* parallel bilayer of InSe with its upper layer shifted 1/6 of the cell's long diagonal from AbbA AbbA stacking, sites lettered from the bottom, anions in capitals, AbbA BccB is at 1/3: r2SCAN+rVV10 (remark: not checked against measurements) relative stacking energy (AbbA BccB set to zero) 55.09 meV per unit cell, d_int (distance between the layers' facing atomic planes) 3.564 angstrom, potential step ΔV (upper minus lower vacuum) 0.8 mV